DFT results

1. Ti-Co-In compound Ti2Co2In [P4/mbm, #127], (201) slab: DFT (r2SCAN) WF 4.11 eV
2. Zr-Nb-Co-Sn compound ZrNbCo4Sn2 [P4/mmm, #123], (112) slab: r2SCAN+rVV10 WF 4.48 eV
3. Nb4P3 [I-43d], (100) surface: DFT (r2SCAN) WF 4.20 eV
4. Cr-Pd compound Cr4Pd [I4/mmm, #139], (105) slab: r2SCAN+rVV10 WF 4.59 eV
5. Zr4TaWTc4C5 [Pma2], (100) surface: DFT-PBEsol WF 4.16 eV
6. CoPd5Si2 [P-1], (01-1) surface: DFT (r2SCAN) WF 4.63 eV
7. ZrB2P2 [P-6m2, #187], (11-23) slab: DFT (r2SCAN) WF 4.67 eV
8. thorium carbide ThC [Cmcm, #63], (021) slab: DFT (r2SCAN) WF 2.93 eV